compound	case	method	remark	ground-state charge state [e]
an extra Zn atom in amorphous SnO2	Fermi level at mid-gap	DFT (r2SCAN)	not checked against measurements; a learned potential made the glass	2